[LAK on r2SCAN geometries] amorphous multicomponent oxide with In, Ga and Zn cations in a mole ratio of 3:2:1, O atom (bonded to 2 In and 2 Zn; to 3 In and 2 Zn without the defect; 3.49 Å from the defect) at an O vacancy holding two H (charge +2; as one H on metal and a hydroxyl; the missing O was bonded to 2 In and 1 Ga; nearest metals In at 2.0 Å, In at 2.1 Å, Ga at 2.8 Å, Ga at 3.0 Å and Ga at 3.4 Å) (remark: such values missed their lab check; a learned potential made the glass): C_Q (e²qQ/h) of ¹⁷O = -3.44 MHz
[r2SCAN with semicore states] amorphous In-Zn oxide (In:Zn = 1:2), O atom (bonded to 1 In and 2 Zn at 1.90 to 2.07 Å), defect-free, quenched sample 6 (remark: such values missed their lab check; a learned potential made the glass): C_Q (e²qQ/h) of ¹⁷O = 5.33 MHz
[LAK on r2SCAN geometries] non-crystalline Ga-Zn oxide of metal composition Ga:Zn = 1:1, O atom (neighbours Ga at 1.87 Å (which has 4 O), Ga at 1.88 Å (4 O), Ga at 2.03 Å (3 O); 2.61 Å from the defect) at an O vacancy holding one H (charge -1; as H on metal; the missing O was bonded to 2 Ga and 1 Zn; nearest metals Ga at 1.7 Å, Ga at 2.0 Å, Zn at 2.2 Å, Ga at 3.6 Å and Ga at 3.6 Å) (remark: such values missed their lab check; a learned potential made the glass; metals trap two of the electrons): C_Q (e²qQ/h) of ¹⁷O = 4.96 MHz, asymmetry η_Q of the quadrupole coupling tensor = 0.26
[r²SCAN] non-crystalline Ga-Zn oxide of metal composition Ga:Zn = 5:1, O atom (bonded to 3 Ga; 3.12 Å from the defect) at interstitial H (charge -1; as a hydroxyl; nearest metals Ga at 2.4 Å, Ga at 2.5 Å, Zn at 2.8 Å, Ga at 2.9 Å and Ga at 3.0 Å) (remark: such values missed their lab check; a learned potential made the glass; metals trap two of the electrons; includes a lasting rearrangement of the glass): C_Q (e²qQ/h) of ¹⁷O = 6.13 MHz, asymmetry η_Q of the quadrupole coupling tensor = 0.57
[r²SCAN] amorphous multicomponent oxide with In, Ga and Zn cations in a mole ratio of 4:1:1, O atom (bonded to 3 In and 1 Zn; 3.95 Å from the defect) at an O vacancy with one H 4.1 Å away (charge -1; as H on metal; the missing O was bonded to 3 In and 1 Ga; the metals nearest to the vacant site are In at 1.6 Å, In at 1.7 Å, In at 2.5 Å, In at 3.3 Å and In at 3.4 Å) (remark: such values missed their lab check; a learned potential made the glass; it may ionize in a larger cell; metals trap two of the electrons, and in HSE06 such forms are almost never as stable as charge +1): C_Q (e²qQ/h) of ¹⁷O = 3.07 MHz, asymmetry η_Q of the quadrupole coupling tensor = 0.49
[LAK on r2SCAN geometries] amorphous multicomponent oxide with In, Ga and Zn cations in a mole ratio of 1:3:6, O atom (bonded to 1 In, 1 Ga and 2 Zn; 3.88 Å from the defect) at an O vacancy holding one H (charge -1; as H on metal; the missing O was bonded to 1 Ga and 3 Zn; nearest metals Ga at 1.8 Å, Zn at 2.0 Å, Zn at 2.0 Å, Zn at 2.6 Å and In at 3.3 Å) (remark: such values missed their lab check; a learned potential made the glass; it may ionize in a larger cell; metals trap two of the electrons, and in HSE06 such forms are almost never as stable as charge +1): C_Q (e²qQ/h) of ¹⁷O = 2.51 MHz
[LAK on r2SCAN geometries] non-crystalline In-Zn oxide of metal composition In:Zn = 1:5, O atom (bonded to 2 In and 2 Zn; 2.81 Å from the defect) at an O vacancy holding one H (charge +1; as H on metal; the missing O was bonded to 2 In and 2 Zn; nearest metals Zn at 1.9 Å, In at 2.2 Å, In at 2.4 Å, Zn at 2.7 Å and Zn at 3.6 Å) (remark: such values missed their lab check; a learned potential made the glass): C_Q (e²qQ/h) of ¹⁷O = -3.01 MHz
[HSE06 on r2SCAN geometries] non-crystalline In-Zn oxide of metal composition In:Zn = 1:1, O atom (bonded to 3 In and 1 Zn; 3.10 Å from the defect) at an O vacancy holding two H (charge +2; as one H on metal and a hydroxyl; the missing O was bonded to 2 In and 2 Zn; nearest metals Zn at 1.9 Å, In at 2.1 Å, Zn at 2.6 Å, In at 3.0 Å and In at 3.6 Å) (remark: such values missed their lab check; a learned potential made the glass; the sign means little, as η is near 1): C_Q (e²qQ/h) of ¹⁷O = 3.86 MHz
[HSE06 on r2SCAN geometries] amorphous multicomponent oxide with In, Ga and Zn cations in a mole ratio of 2:1:3, O atom (bonded to 1 In and 2 Zn; to 1 In and 3 Zn without the defect; 3.24 Å from the defect) at an O vacancy (charge 0; the missing O was bonded to 3 In and 1 Zn; nearest metals In at 2.2 Å, In at 2.3 Å, Zn at 2.4 Å, Zn at 3.2 Å and Zn at 3.2 Å) (remark: such values missed their lab check; a learned potential made the glass; it may ionize in a larger cell; includes a lasting rearrangement of the glass): C_Q (e²qQ/h) of ¹⁷O = -2.09 MHz
[r²SCAN] non-crystalline In-Ga oxide of metal composition In:Ga = 3:1, O atom (bonded to 1 In and 2 Ga; 2.80 Å from the defect) at an O vacancy holding one H (charge +1; as H on metal; the missing O was bonded to 3 In and 1 Ga; nearest metals Ga at 1.8 Å, In at 2.2 Å, In at 2.3 Å, In at 2.8 Å and Ga at 3.4 Å) (remark: such values missed their lab check; a learned potential made the glass): C_Q (e²qQ/h) of ¹⁷O = 5.42 MHz, asymmetry η_Q of the quadrupole coupling tensor = 0.59
[LAK on r2SCAN geometries] amorphous multicomponent oxide with In, Ga and Zn cations in a mole ratio of 5:1:6, O atom (bonded to 2 In and 2 Zn; 3.48 Å from the defect) at an O vacancy holding one H (charge -1; as H on metal; the missing O was bonded to 2 In and 2 Zn; nearest metals Zn at 1.8 Å, In at 1.9 Å, In at 1.9 Å, Zn at 2.5 Å and Zn at 3.1 Å) (remark: such values missed their lab check; a learned potential made the glass; the structure isn't a minimum in HSE06; metals trap two of the electrons, and in HSE06 such forms are almost never as stable as charge +1): C_Q (e²qQ/h) of ¹⁷O = 2.62 MHz
[r2SCAN with semicore states] amorphous multicomponent oxide with In, Ga and Zn cations in a mole ratio of 1:2:1, O atom (bonded to 1 Ga and 3 Zn at 1.90 to 2.12 Å), pristine, quenched model 8 (remark: such values missed their lab check; a learned potential made the glass): C_Q (e²qQ/h) of ¹⁷O = 1.80 MHz